DFT results

According to DFT-r2SCAN, Ba2SnF8 in C2/m has a mean distance from Ba to its 8 nearest neighbours of 2.694 Å.

At the DFT-HSE06 level, BaCaS4 in P2/c shows a mean distance from Ba to its 8 nearest neighbours of 3.180 Å.

At the DFT-r2SCAN level, BaSrMg3O5 in Imm2 shows a mean distance from Ba to its 8 nearest neighbours of 2.767 Å.